[r²SCAN] delta-BiB₃O₆: energy of formation = -2.31 eV per atom
[r²SCAN] LaPtAgSn2 [P4/nmm]: energy of formation = -0.78 eV per atom
[rev-vdW-DF2] TlAl₃P₂S₂ [I4̄m2, no. 119]: energy of formation = -0.77 eV per atom
[r²SCAN] Pt₄SiP₇ [R3, no. 146]: energy of formation = -0.71 eV per atom
[GGA-PBE] Co-Be compound CoBe [Pm3̄m, no. 221], spin-paired calculation: energy of formation = -0.29 eV per atom
[r2SCAN+rVV10] Li₂B₃N₃Te [P321, no. 150]: energy of formation = -1.25 eV per atom
[r²SCAN] Cs-Li-Pt compound Cs₂Li₇Pt₁₄ [P6̄, no. 174]: energy of formation = -0.50 eV per atom
[GGA-PBE] Cs-Li-Pt compound CsLi₂Pt₃ [P6/mmm, no. 191]: energy of formation = -0.31 eV per atom
[r²SCAN] Er-Ni-In compound ErNiIn₂ [Cmcm, no. 63]: energy of formation = -0.52 eV per atom
[r2SCAN+rVV10] MgAl₂Se₂S₂ [R3̄m, no. 166]: energy of formation = -1.16 eV per atom
[r²SCAN] calcium copper nitride (CaCuN) [P4₂/mmc, no. 131]: energy of formation = -0.66 eV per atom
[r²SCAN] Nb-Ir-Sn compound NbIrSn [Pnma, no. 62]: energy of formation = -0.29 eV per atom